Compound	Case	Theory	Remark	Result
(100)-oriented germanium (2×1 surface, 1 OH + 1 H on each dimer, all OH on one side of the dimer row)	etch step (*Ge)2(*GeH)Ge(OH) + HF(g) → (*Ge)2(*GeH)GeF + H2O(g) (HF replacing OH), at the Ge whose 1.80 Å bond ruptures, initially bound to O at 1.80 Å and to Ge at 2.44, 2.45 and 2.52 Å, lateral cell area 1.28 nm²	HSE06-D3(BJ)//r²SCAN+rVV10	not checked against measurements	pre-reaction adsorption energy (negative = favorable) -0.74 eV; reaction energy from separated reactants to separated products -0.22 eV; energy change on forming the adsorbed products from the separated reactants -0.73 eV; desorption energy of the gas-phase product 0.51 eV
clean GaAs(110)	reaction SbH3(g) → SbH2* + H* (dissociative adsorption; SbH2 goes to the Ga atom and H to the As atom) at two bonded surface atoms (bare Ga and bare As), 1.35 nm² cell	HSE06-D3(BJ)//r²SCAN+rVV10	not checked against measurements	adsorption energy prior to reaction, negative for binding -0.90 eV; reaction energy ΔE, separated reactants → product -0.62 eV; energy change from the separated reactants to the product, at the best site located -1.25 eV
MgO (100) surface, no adsorbates	ligand transfer O* + NbCl5 → O-NbCl4* + Cl*, which hands Cl to a top Mg atom (originally bonded to 5 O), A = 1.41 nm² per surface cell	rev-vdW-DF2//r²SCAN+rVV10	not checked against measurements	pre-reaction adsorption energy, negative for a bound state -2.29 eV
α-cristobalite SiO2(101) with a single-silanol surface concentration of 4.9 × 10¹⁴ cm⁻²	reaction O-Y(C5H5)2* + H2O → O-Y(C5H5)(OH)* + CpH (co-reactant's ligand exchange; following O-H* + YCp3 → O-Y(C5H5)2* + CpH; the grafted Y is bonded to one O and one OH of the surface), lateral cell size 1.63 nm²	RPBE//r²SCAN+rVV10	not checked against measurements; includes a rearrangement of the surface	adsorption energy prior to reaction (negative values indicate binding) -0.75 eV
clean Si(111)-(2×2) with adatoms	reaction GeH3C4H9(g) → GeH2C4H9* + H* (dissociative adsorption; GeH2C4H9 goes to the Si adatom and H to the Si rest atom) at an adatom and the nearest rest atom (bare Si and bare Si), lateral cell area of 1.54 nm²	HSE06-D3(BJ)//r²SCAN+rVV10	not checked against measurements	adsorption energy prior to reaction, negative for binding -0.70 eV; reaction energy ΔE, separated reactants → product -2.43 eV
H-covered InN(0001)-2×2 with N adatoms	reaction SiH4(g) + H* → SiH3* + H2(g) (exchange with a surface group; the molecule's Si atom gives one of its own H atoms to the leaving group, and takes the surface's) at a surface N adatom, 1.30 nm² cell	RPBE//r²SCAN+rVV10	not checked against measurements	adsorption energy prior to reaction, negative for binding 0.21 eV; reaction energy from separated reactants to separated products 0.10 eV; pre-desorption reaction energy, from separated reactants to adsorbed products 0.12 eV; desorption energy of the gaseous product -0.02 eV
surface-fluorinated wurtzite ZnO(10-10), θ(F) = 11.9 nm⁻²	ligand transfer F* + SiF2Cl2 → Cl* + SiF3Cl, which hands Cl to a top Zn atom (originally bonded to 4 F and 1 O), A = 1.34 nm² per surface cell	RPBE//r²SCAN+rVV10	not checked against measurements; the surface is metastable, as it has a lower form	pre-reaction adsorption energy, negative for a bound state 0.33 eV; reaction energy from the separated reactants to the separated products -0.89 eV; energy of the adsorbed product state with respect to the separated reactants -0.51 eV; product desorption energy -0.38 eV
bare Ni(100)	etch step CH3F(g) → CH3 (on 2 Ni) + F (on 2 Ni) (CH3F breaking its C-F bond), 0.96 nm² cell	RPBE//r²SCAN+rVV10	not checked against measurements	pre-reaction adsorption energy, negative for a bound state 0.25 eV; ΔE_rxn (separated reactants → product) -0.50 eV
chlorinated α-Al2O3(0001) with 5.1 terminal Cl/nm² and 5.1 bridging OH/nm²	reaction O-H* + Zr(NMe2)4 → O-Zr(NMe2)3* + HNMe2 (first ligand exchange), lateral cell area of 1.37 nm²	HSE06-D3(BJ)//r²SCAN+rVV10	not checked against measurements	adsorption energy prior to reaction, negative for binding -1.37 eV; E(separated products, best site found) − E(separated reactants) -1.19 eV; pre-desorption reaction energy, from separated reactants to adsorbed products 0.84 eV
clean (-111)-oriented slab of monoclinic HfO2	ligand transfer O* + SOF2 → O-SOF* + F*, which hands F to a top Hf atom (originally bonded to 6 O), A = 1.31 nm² per surface cell	ωB97M-V//r²SCAN+rVV10	not checked against measurements	pre-reaction adsorption energy, negative for a bound state -1.06 eV; ΔE_rxn (separated reactants → product) -2.76 eV
clean (-111)-oriented slab of monoclinic ZrO2	ligand transfer O* + TiF4 → O-TiF3* + F*, which hands F to a top Zr atom (originally bonded to 6 O), A = 1.33 nm² per surface cell	ωB97M-V//r²SCAN+rVV10	not checked against measurements	pre-reaction adsorption energy, negative for a bound state -3.01 eV; ΔE_rxn (separated reactants → product) -2.82 eV
bare β-Mo2N(001)	etch step CF4(g) → CF3 (on 3 Mo) + F (on 1 Mo) (CF4 breaking its C-F bond), 1.44 nm² cell	rev-vdW-DF2//r²SCAN+rVV10	not checked against measurements; its electronic state is in doubt; r2SCAN+rVV10's magnetism here may be an artefact; the surface is metastable, as it has a lower form	pre-reaction adsorption energy, negative for a bound state -0.15 eV; ΔE_rxn (separated reactants → product) -2.34 eV
bare (110)-oriented GaSb substrate	etch step CH2F2(g) → CH2F (on 1 Sb) + F (on 1 Ga) (CH2F2 breaking its C-F bond), 1.58 nm² slab model	HSE06-D3(BJ)//r²SCAN+rVV10	not checked against measurements	pre-reaction adsorption energy (negative = favorable) -0.30 eV; ΔE (separated reactants → product) -0.69 eV
Ge(001) surface with a 2×1 surface unit cell and H termination	reaction SiH2Cl2(g) + H* → SiHCl2* + H2(g) (exchange with a surface group; the two bonds swap partners) at a surface Sn atom next to Ge, lateral cell area of 2.56 nm²	r²SCAN+rVV10	not checked against measurements	adsorption energy prior to reaction, negative for binding -0.27 eV; reaction energy from separated reactants to separated products -0.43 eV; pre-desorption reaction energy, from separated reactants to adsorbed products -0.49 eV; desorption energy of the gaseous product 0.06 eV
hydrogen-covered AlN(000-1)	reaction GaCH3(g) + H* → GaH(CH3)* (insertion in a surface bond) at a surface N atom, θ(H) = 3/4, in-plane cell area 1.00 nm²	RPBE//r²SCAN+rVV10	not checked against measurements	adsorption energy prior to reaction, negative for binding -0.43 eV; reaction energy ΔE, separated reactants → product -0.61 eV
bare Pt(111) surface	reaction TaCl5 → TaCl4* + Cl* (dissociative adsorption), lateral cell area of 1.07 nm²	r²SCAN+rVV10	not checked against measurements; its electronic state is in doubt	adsorption energy prior to reaction, negative for binding -2.26 eV; reaction energy ΔE, separated reactants → product -2.62 eV
GeO2(110) (rutile, P4_2/mnm, clean surface)	etch step PF3(g) → F (on 1 Ge) + PF2 (on 1 O) (PF3 breaking its P-F bond), 1.07 nm² slab model	rev-vdW-DF2//r²SCAN+rVV10	not checked against measurements; sensitive to the slab's thickness	pre-reaction adsorption energy (negative = favorable) -0.53 eV; ΔE (separated reactants → product) -1.21 eV
hydroxylated β-Ga2O3(010) with 5.8 terminal and 5.8 bridging OH per nm²	etch step *Ga + *OH + HI(g) → *Ga-I + H2O(g) (HI turning OH into H2O), 1.37 nm² slab model	rev-vdW-DF2//r²SCAN+rVV10	not checked against measurements	pre-reaction adsorption energy (negative = favorable) -0.36 eV; reaction energy from separated reactants to separated products -0.07 eV; E(separated products) − E(separated reactants) at the best site found -0.67 eV; energy change on forming the adsorbed products from the separated reactants -1.30 eV
zinc-blende ZnS(110) with 1 ML of H2S (one per surface Zn), one third dissociated to SH + H	reaction S-H* + Ti(NMe2)4 → S-Ti(NMe2)3* + HNMe2 (first ligand exchange), lateral cell area of 1.22 nm²	ωB97M-V//r²SCAN+rVV10	not checked against measurements; the reference surface relaxed to a lower form	adsorption energy prior to reaction, negative for binding -0.80 eV; reaction energy from separated reactants to separated products -1.20 eV; pre-desorption reaction energy, from separated reactants to adsorbed products -2.02 eV; desorption energy of the gaseous product 0.82 eV
bixbyite In2O3(111) with a bridging hydroxyl coverage of 3.4 OH/nm²	reaction O-H* + InEt2(hmds) → O-InEt2* + SiMe3(NHSiMe3) (first ligand exchange; hmds = bis(trimethylsilyl)amido), lateral cell area of 1.78 nm²	r²SCAN+rVV10	not checked against measurements	adsorption energy prior to reaction, negative for binding -1.95 eV; reaction energy from separated reactants to separated products -0.06 eV; E(separated products, best site found) − E(separated reactants) -1.42 eV; pre-desorption reaction energy, from separated reactants to adsorbed products -1.85 eV; desorption energy of the gaseous product 1.79 eV
clean (001) surface of anatase TiO2	etch step CF3I(g) → CF3 (on 1 O and 1 Ti) + I (on 1 Ti), with the surface's Ti-O parted (CF3I breaking its C-I bond), A = 1.28 nm² per surface cell	r²SCAN+rVV10	not checked against measurements; the surface is metastable, as it has a lower form	pre-reaction adsorption energy, negative for a bound state -0.86 eV; ΔE_rxn (separated reactants → product) -2.71 eV
β-Si3N4(0001) terminated with 6.0 NH2 and 6.0 NH groups per nm²	reaction N-Zr(C5H5)(NH2)2* + NH3 → N-Zr(NH2)3* + CpH (co-reactant's ligand exchange; following N-H* + ZrCp(NMe2)3 → N-Zr(C5H5)(NMe2)2* + HNMe2 and then N-Zr(C5H5)(NMe2)2* + NH3 → N-Zr(C5H5)(NH2)(NMe2)* + HNMe2 and then N-Zr(C5H5)(NH2)(NMe2)* + NH3 → N-Zr(C5H5)(NH2)2* + HNMe2; the grafted Zr is bonded to one NH of the surface), lateral cell size 1.50 nm²	HSE06-D3(BJ)//r²SCAN+rVV10 with a ωB97M-V cluster correction	not checked against measurements	adsorption energy prior to reaction (negative values indicate binding) -0.74 eV; reaction energy from separated reactants to separated products 1.20 eV; pre-desorption reaction energy E_rxn (vs. separated reactants) 0.88 eV; desorption energy of the gas-phase product 0.33 eV
β-ZrF4(-111)	ligand transfer F* + Ga(NMe2)3 → NMe2* + GaF(NMe2)2, which hands NMe2 to a top Zr atom (originally bonded to 6 F), 1.80 nm² cell	HSE06-D3(BJ)//r²SCAN+rVV10	not checked against measurements	pre-reaction adsorption energy, negative for a bound state -1.49 eV; reaction energy from the separated reactants to the separated products 0.08 eV; energy of the adsorbed product state with respect to the separated reactants -0.91 eV; product desorption energy 0.99 eV
dimerized Si0.5Ge0.5(100)-(2×1) with all dimer atoms singly capped by hydrogen	etch step Cl2(g) → Cl (on a further Ge) + Cl (on a further Si), with the surface's Si-Ge parted (the first reaction of Cl2 near the Ge-Si back bond of (*Ge)(*Si)(*SiH)GeH), at a site with one Ge that starts bonded to H at 1.54, Si at 2.40, Si at 2.46 and Ge at 2.44 Å, 1.22 nm² cell	RPBE//r²SCAN+rVV10	not checked against measurements; one random arrangement of the alloy	pre-reaction adsorption energy (negative = favorable) 0.08 eV; ΔE (separated reactants → product) -2.30 eV